Computed values

Formula; Space group; System; Method; Result
CuInSe₄Zn₂; No. 121; -; DD-r²SCANH with spin-orbit coupling; calculated band gap 1.4 eV
La₃OZn; No. 221; -; r²SCAN+rVV10; volume per atom 25 Å3/atom
B₂C₆Ca; No. 191; -; r²SCAN+rVV10; "volumetric mass density 2.17 g/cm³; energy relative to the most stable decomposition products 38 meV per atom; E_coh 6.99 eV per atom; density of states at the Fermi level 0.04 per eV per atom"
Ba4Bi3O10; I4/mmm; -; Meep, on r²SCAN; "wire grid polarizer contrast ratio at 365 nm 4.4 dB; wire-grid transmittance T at λ = 365 nm 81 %"
wurtzite-derived N₃PZn₂; -; -; r²SCAN; clamped-ion permittivity ε_∞ computed with the r2SCAN functional 5.01
CEr₂N₆Si₄; No. 14; -; Boltzmann equation in the hybrid HSE06; "relative coherence contribution to the lattice thermal conductivity at 300 K (BTE, HSE06) 21.07 %; average phonon broadening relative to mode frequency at 300 K from the BTE with the HSE06 hybrid functional 1.52 %"
Pd₃Pt₂; No. 139; -; GGA-PBEsol; "volumetric mass density 16.03 g/cm³; energy relative to the most stable decomposition products 13 meV per atom; density of states at the Fermi level 2.05 per eV per atom"
NaPt5Be4; P4/mmm; -; the Boltzmann equation for a metal (on r²SCAN's electron-phonon coupling, with PBEsol's spin-orbit correction); "electronic mean free path ℓ at T = 300 K from r²SCAN, with any spin–orbit coupling correction included 19.6 nm; ρ_ph(300 K) from r2SCAN with any SOC correction 7.46 micro-ohm cm; r2SCAN square-wire resistivity ρ (w = 8 nm, T = 300 K, any SOC correction included) 18.0 micro-ohm cm; Drude relaxation time at 300 K (r2SCAN, with any spin-orbit correction) 20.1 fs; ratio of the resistivity along the least conductive direction to that along the most conductive 3.58; phonon contribution to the resistivity at T = 300 K along the best-conducting axis 5.67 micro-ohm cm"
CdBe2Se3; Fdd2; -; Boltzmann equation in r²SCAN+rVV10; "coherence fraction κ_C/(κ_P + κ_C) at 300 K from r2SCAN BTE calculations 3.41 %; lattice thermal conductivity anisotropy ratio κ_max/κ_min at 300 K (BTE, r2SCAN) 1.05; lattice thermal conductivity along the least conductive direction at 300 K (BTE, r2SCAN) 6.58 W/(m·K); average relative linewidth ⟨Γ/ω⟩ at 300 K from the r2SCAN phonon Boltzmann equation 0.84 %; r2SCAN BTE lattice thermal conductivity at 300 K, averaged over x, y and z 6.74 W/(m·K)"
Al₅W; No. 182; -; r²SCAN; magnetization M 0.0 μB/atom
SrNb8O14; Pbam; (100) surface; r²SCAN; specific surface energy 1.4 J m⁻²
Ga₅Lu₃O₁₂; No. 230; -; r²SCAN; "splitting between the lowest and next conduction bands at the conduction band minimum 1.59 eV; minimum energy spacing between the highest and second-highest valence bands near the band edge 0.00 eV; lowest hole effective mass in any crystal direction 5.31 m0; maximum eigenvalue of the hole effective-mass tensor 5.31 m0; splitting between the spin-up and spin-down valence band maxima 0.00 eV; VB1–VB2 splitting at the VBM 0.00 eV"